Calculated properties

formula, symmetry, case, theory, remark, result
Bi2CuK5, "R-3m, no. 166", -, DFT-r2SCAN, -, formation energy per atom -0.42 eV atom⁻¹
CoMn2Cr, "Fm-3m, no. 225", (110) plane strained biaxially by +0.8%, DFT-PBEsol, doubtful, calculated density 8.122 g/cc; average nearest-neighbor distance ⟨dNN⟩ 2.436 Å; min. Mn–1NN distance 2.435 Å; maximum first-shell bond length around manganese 2.460 Å; lattice strain Δd/d0 of the (110) planes -0.511 %
W2P3, "C2/m, no. 12", -, PET-OMAD-S (machine-learned potential), -, cell volume per atom 15.2 Å^3/atom
Ag2Rh3, "R-3m, no. 166", -, DFT-r2SCAN, -, computed E_gap 0.00 eV
Sc4P3S, Cmmm, -, SevenNet-0 (machine-learned potential), -, cell volume per atom 18.6 Å^3/atom
SeS, P1, +2% biaxial strain in the (001) plane, rMGGAC, doubtful, hole effective mass (harmonic mean over directions) 0.940 m0
CuBa2Cl6, "I4/mmm, no. 139", -, TPSS, -, density of states within about 0.2 eV of the Fermi energy 0.338 states/eV per atom
Sr2GeO2S2, "C2/m, no. 12", -, DFT-r2SCAN, -, cell volume per atom 18.5 Å^3/atom